First-principles data

Crystal & Space group & Method & Result \\
\hline
Ta2NbMn9 & P1 & DFT (r2SCAN) & formation enthalpy -0.01 eV atom⁻¹ \\
BiNbO4 & I41/a & r²SCAN shifted to the HSE06 gap + spin-orbit coupling & photon energy at which the direct absorption coefficient reaches 1 μm⁻¹ 3.94 eV; calculated absorption onset relative to the band gap 0.20 eV; photon energy at which the direct absorption coefficient reaches 10 μm⁻¹ 3.94 eV; optical absorption coefficient for vertical transitions at a wavelength of 589 nm 0.00 per μm; photovoltaic efficiency limit of a 0.5 μm film from direct optical transitions 0.0 % \\
Y3GeTe2 & Immm & r²SCAN+rVV10 & plasma frequency 3.64 eV; Fermi-surface rms average of v_F 6.73 ×10⁵ m/s; electrical resistivity times electron MFP 25.5 ×10⁻¹⁶ Ω m²; minimum plasma frequency 3.40 eV; maximum plasma energy ħω_p 4.03 eV; resistivity–mean free path product along the best axis 22.0 ×10⁻¹⁶ Ω m² \\
Ti2CN & R-3m & DFT (r2SCAN) & average Bader volume of Ti 7.7 Å^3; average Bader volume of C 12.2 Å^3; average Bader volume of N 11.5 Å^3 \\
Sc4HfAs5 & Immm & DFT (r2SCAN) & plasma frequency 3.42 eV; Fermi-surface rms average of v_F 6.74 ×10⁵ m/s; electrical resistivity times electron MFP 29.4 ×10⁻¹⁶ Ω m²; minimum plasma frequency 2.85 eV; maximum plasma energy ħω_p 3.74 eV; resistivity–mean free path product along the best axis 25.5 ×10⁻¹⁶ Ω m² \\
Sr2Ca6Mn7TiO24 & P1 & r²SCAN+U & spontaneous magnetization 0.082 T \\
NaCaHCl2 & P4/nmm & DFT (r2SCAN) & V_zz(Na) 0.45 ×10²¹ V/m²; Na quadrupolar asymmetry parameter η_Q 0.00; Na quadrupolar coupling magnitude 1.12 MHz; highest ν_NQR(Na) 0.562 MHz; V_zz(Ca) 1.48 ×10²¹ V/m²; Ca quadrupolar asymmetry parameter η_Q 0.00 \\
BaTbMn2O5 & P4/nmm & r²SCAN+U & shear elastic modulus 73.5 GPa; tensile modulus 186 GPa; Poisson's ratio 0.26; D_calc 6.83 g cm⁻³; inverse volume compressibility 124 GPa; A_U 0.69 \\
C20H15Br2NO & P-1 & r²SCAN+rVV10 & effective mass of electrons 5.90 mₑ \\
ScNiAl3 & P21/m & DFT (r2SCAN) & absorption cross section per unit volume of a small sphere in water from 400 to 700 nm 14 μm²/μm³; absorption cross section per unit volume of a small sphere in water from 700 to 1350 nm 5.8 μm²/μm³ \\
Sr2RhAl2 & R-3m & DFT (r2SCAN) & V_zz(Sr) -0.99 ×10²¹ V/m²; Sr quadrupolar asymmetry parameter η_Q 0.00; Sr quadrupolar coupling magnitude 7.30 MHz; highest ν_NQR(Sr) 1.22 MHz; V_zz(Rh) 4.27 ×10²¹ V/m²; Rh quadrupolar asymmetry parameter η_Q 0.00 \\
Ca3Pd4Sn7 & C2/m & DFT (r2SCAN) & ρλ figure of merit along the worst transport axis 27.7 ×10⁻¹⁶ Ω m² \\